NbV2In3 [C2/m] by PET-OMAD-S (machine-learned potential) => heat of formation 0.2 eV atom⁻¹
Rb2NaInI4 [P2/m], +0.75% biaxial strain in the (100) plane by r²SCAN => unit-cell parameter a 8.602 Å, b lattice parameter 5.023 Å, c-axis lattice parameter 8.778 Å, volumetric mass density 3.791 g/cm^3, mean nearest-neighbour distance 3.458 Å, shortest Rb–neighbor distance in the first coordination shell 3.609 Å
Cd2Pd [P-3m1] by DFT-LDA => elastic-constant Debye temperature T_D 181.1 K
Ga2CoNb [P4/mmm], -1% uniaxial strain along [100] by r²SCAN => volume per atom 14 A^3/atom
Ti4ZrV3C4 [R3m] by GGA-PBEsol => heat of formation -0.6 eV atom⁻¹
PdCoSrBaN [Imma] by r²SCAN => average distance from Ba to its 2 nearest neighbors 2.841 Å
Cs2Te5 [C2/m] by r²SCAN => lowest ω_opt(Γ) (< 0 if imaginary) 32.77 cm-1
InBiNa2S4 [P2/m] by HSE => calculated lowest direct band-gap energy E_dir 2.705 eV, harmonic mean of the directional hole effective masses 0.813 m_e
TaRu2Sb [P4/mmm], on the lattice of HfRu2Sb by MS2 => calculated E_g 0.0 eV
AlScYN3 [P3m1] by HSE => calculated E_g 1.3 eV
Pb3Sn3Se2Te4 [C2/m] by HSE => volume per atom 32 A^3/atom
ordered Ga0.2In0.8As [Cm] by HSE => calculated E_g 0.4 eV [observed: Ga0.2In0.8As (alloy, F-43m): band gap = 0.51 eV (film, 300 K, direct, epitaxial single crystal on (100) GaAs, n = 1e17 to 1e18 cm-3, electroreflectance)]